First-principles data

[LDA] Sc8AlInN10 (P-1) (remark: doubtful: it includes the strain energy of another functional's geometry): mixing energy relative to Sc4InN5 and Sc4AlN5 in the C2/m structure = 6.594 meV atom⁻¹